H-capped 4H-SiC(000-1) with 12.2 H per nm² swapped for Cl (one H on every top C before exchange), 0.98 nm² cell by r2SCAN+rVV10 (remark: a rebuilt layer, which a real surface needn't reach; from a provisional projection; on the hexagonally stacked one of this polytype's two terraces) → Cl-Si ICOHP (avg.), added Cl attached to 1 Si -8.11 eV, ICOBI_avg (Cl–Si) for added Cl with 1 Cl–Si bonds 0.93
reaction [Zr(OH)4(H2O)2] + C4H7NO4 ⇌ [Zr(C4H5NO4)(OH)2(H2O)2] + 2 H2O in aqueous solution, ligand, in any protonation state: L-aspartate by LC-ωPBE-D3(BJ)/SMD//B3LYP-D4 with no outer waters (remark: not checked against measurements, and ωB97M-V/SMD's mean absolute error on binding constants is 9.3 log units) → log_10 K (25 °C) 9.1
β-Si3N4(0001) covered with NH2 (6.0 nm⁻²) and NH (6.0 nm⁻²), band of the rock of CH2 bonded to C and N (mixed with the rock of CH3 bonded to C; the lower in wavenumber of 2 such; one mode per cell) at the reacting site after the step N-Hf(NH2)(NEtMe)2* + NH3 → N-Hf(NH2)2(NEtMe)* + HNEtMe (earlier: Hf(NEtMe)4 binds at N-H and loses NEtMe as HNEtMe, then NH3 replaces the grafted group's NEtMe with NH2, releasing HNEtMe), 1.5 nm² cell by GGA-PBEsol (remark: not checked against measurements; the product may have lower forms) → out-of-plane IR intensity per cell 0.5 km/mol
Q³ α-cristobalite SiO2(101) surface (4.9 SiOH nm⁻²), gain peak (mostly the O-H stretch of weakly hydrogen-bonded OH bonded to Si; the lower in wavenumber of 2 such) in the infrared difference spectrum (after less before, reacting groups only, field normal to the surface, 20 cm-1 line width) of the step O-H* + HfCp2Me2 → O-Hf(C5H5)2Me* + CH4, 1.6 nm² cell by r2SCAN+rVV10 (remark: not checked against measurements; the product may have lower forms) → gain in integrated IR intensity per cell, taken as that of one line of matching height 170 km/mol
hexagonal WC (tungsten carbide) (P-6m2, No. 187), WC-type structure, under a constant hydrostatic pressure of 8 GPa, in tension along [0001], other stresses relaxed, stress and strain counted from the hydrostatic state by r²SCAN → strain enthalpy at 1% tensile strain 3.1 meV atom⁻¹, strain enthalpy at 2.5% tensile strain 18.7 meV atom⁻¹, strain enthalpy at 5% tensile strain 71.3 meV atom⁻¹, strain enthalpy at 7.5% tensile strain 152.8 meV atom⁻¹, strain enthalpy at 10% tensile strain 258.6 meV atom⁻¹, strain enthalpy at 12.5% tensile strain 384.9 meV atom⁻¹
elementary step Mo(C6H6)2* + * → Mo(C6H6)* + C6H6* on Mo(111) by rev-vdW-DF2 (remark: this method puts whole depositions too far uphill) → reaction energy relative to isolated adsorbed species, without coadsorbate interactions -4.20 eV
fluorinated m-HfO2(-111) with 18.3 F/nm², ligand transfer F* + PCl3 → Cl* + PFCl2, which hands Cl to a top Hf atom (originally bonded to 5 F and 3 O), 1.31 nm² cell by ωB97M-V//r2SCAN+rVV10 (remark: r2SCAN+rVV10 missed its lab check on barriers; a lower path may exist; the starting site has a lower form; the surface is metastable, as it has a lower form) → activation barrier relative to the adsorbed state 1.56 eV, saddle-point energy relative to the separated reactants 0.98 eV, reverse activation barrier relative to the adsorbed products 1.00 eV
perovskite compound NaTaO3, (001) film at +2% biaxial strain, space group P1 by HSE06 on r2SCAN+rVV10 geometries (remark: not checked against measurements) → computed bandgap 4.0 eV